Calculated properties

When monoclinic tetraphosphorus heptoxide (P2₁/c) is calculated with r²SCAN+rVV10, the energy above the convex hull is 120 meV per atom, the E_coh is 4.91 eV per atom and the D_calc is 2.57 g/cc.

When trigonal Pb₃Zn₃PoO₆(PO₄)₂ (P321) is calculated with r2SCAN, the energy above the convex hull is 5 meV per atom, the E_coh is 4.41 eV per atom, the D_calc is 6.73 g/cc and the ΔE_f with SOC is -1.656 eV per atom.